At the r2SCAN ΔSCF with a full core hole level, the silicon dimer functionalized with H₃CO– (left) and –NH₂ (right) at a strain of −2% shows a Si 2p XPS shift of the left-hand atom of 0.82 eV and a shift in 2p binding energy of the Si atom on the right of 0.58 eV.

According to r²SCAN, marcasite-type osmium dinitride has an E_f of 0.5 eV atom⁻¹.